Calculated properties

| crystal | case | functional | remark | difference in gas-referenced transition-state energy between the covered and clean surfaces (covered − clean) [eV] |
|---|---|---|---|---|
| the reaction HCOOH* → COOH* + H* on Mo(110) precovered with 5.3 Br per nm² | 1.12 nm² cell | r²SCAN+rVV10//rev-vdW-DF2 | the same calculation in rev-vdW-DF2 missed its lab check on clean surfaces' barriers; the barrier may be too high, as the path starts above the reactants' lowest state; the layer rearranges into a higher form than its reference, and a lower one may exist | 0.69 |
| reaction Ru(dmbd)(CO)3* → Ru(dmbd)(CO)2* + CO* on Ru(0001) precovered with 3.8 NH per nm² | 1.59 nm² cell, dmbd: 2,3-dimethylbutadiene | rev-vdW-DF2 | this method missed its lab check on clean surfaces' barriers; it binds differently on the clean surface | 0.71 |